Calculated properties

Task: estimate the HSE06 on r2SCAN geometries result for a Ga atom (neighbours O at 1.84, 1.86, 1.88 and 1.91 Å; nearest metal In at 2.94 Å; 2.38 Å from the defect) at interstitial H (charge +1; as a hydroxyl; nearest metals Ga at 2.4 Å, Ga at 2.5 Å, In at 2.5 Å, Ga at 2.6 Å and In at 2.8 Å) in amorphous indium gallium oxide with an atomic In:Ga ratio of 1:2 (remark: such values missed their lab check; a learned potential made the glass).
Answer: ⁷¹Ga C_Q 28.3 MHz and electric field gradient asymmetry parameter 0.41